First-principles data

[r2SCAN+rVV10] clean (110) face of GeO2 in the tetragonal rutile structure, etch step *Ge + *OH + HBr(g) → *Ge-Br + H2O(g) (HBr turning OH into H2O; once the site has reacted with 1 HBr), 1.07 nm² cell (remark: sensitive to the slab's thickness): Ge-Br distance at the transition state (a bond that the reaction forms) = 2.65 Å, O-H distance at the transition state (a bond that the reaction forms) = 1.41 Å, Br-H distance at the transition state (a bond that the reaction breaks) = 1.59 Å, O-Ge distance at the transition state (a bond that the reaction breaks, shorter of two) = 2.03 Å, O-Ge distance at the transition state (a bond that the reaction breaks, longer of two) = 2.03 Å, lower bound on the transition state's imaginary frequency = 284 cm-1